Calculated properties

1. 4H-SiC, point defect $\mathrm{Cl_{C}}$, polytype: 4H, site: C (hexagonal), charge: +3 e: HSE06 hybrid DFT (remark: from a small supercell, whose images affect the defect strongly) distance from Cl to Si (the 3 nearest Si) 2.25 Å, stretching force constant between Cl and Si (the 3 nearest Si) 3.3 eV/Å², distance from Cl to Si (the 4th nearest Si) 2.29 Å, stretching force constant between Cl and Si (the 4th nearest Si) 2.6 eV/Å²